DFT results

Compound	System	Theory	Remark	Highest-frequency H vibrational mode (harmonic) [1/cm]	Bader net charge on hydrogen [e]
H interstitial in an amorphous In-Zn mixed oxide (In:Zn = 1:1 by moles of metal)	charge -1, with H bonded to Zn at 1.68 Å, In at 1.79 Å, and 2.44 Å from the nearest O	r²SCAN	a learned potential made the glass; this method's wavenumbers just missed their lab check	1891	-0.43
interstitial H in amorphous In-Zn oxide (In:Zn = 1:3)	charge -1, with H bonded to Zn at 1.56 Å, and 2.61 Å from the nearest O	r²SCAN	a learned potential made the glass; this method's wavenumbers just missed their lab check	1749	-0.39